Simulation summary

Within r²SCAN+rVV10, SiH4 on the fully Si–OH terminated Si(111) surface (molecular adsorption, coverage 0.87 nm⁻²) (remark: an idealized termination) is found to have a shortest non-bonded adsorbate Si to surface O distance of 3.10 angstrom and a largest-magnitude change in Si-H bond length on adsorption (signed) of 0.003 angstrom.
trisilylamine adsorbed on TiN(111), with a full layer of O in the places of the next N (molecular adsorption, coverage 1.08 nm⁻²) was studied in r²SCAN+rVV10 (remark: an idealized termination), where its shortest non-bonded adsorbate Si to surface O distance equals 3.16 angstrom.